At the r2SCAN+U level, FeNi2BiO6 (space group No. 146) shows an electron effective mass mn* (density of states) of 0.23 m_0, a conduction band effective density of states Nc at 300 K of 2.8e+18 cm^-3, a gap to the next-higher conduction band in the same spin channel of 3.28 eV, an energy offset to the CBM of the other spin channel of 0.19 eV, an effective hole mass of 4.2 m_0 and a hole density-of-states effective mass of 3.6 m_0.

According to r2SCAN+rVV10, CsAlP2Se7 (space group C2) has a me* of 0.63 m_0.

At the r2SCAN level, Cu15Pd2La2 (space group No. 166) shows a lanthanum 5d density of states at the Fermi energy per eV per lanthanum atom of 0.59, a lanthanum 4f density of states at the Fermi energy per eV per lanthanum atom of 0.059, a palladium 4d density of states at the Fermi energy per eV per palladium atom of 0.15 and a copper 3d density of states at the Fermi energy per eV per copper atom of 0.088.

At the r2SCAN level, Au2Ca2Sr (space group No. 36) shows a computed electronic band gap Eg with SOC included of 0.00 eV.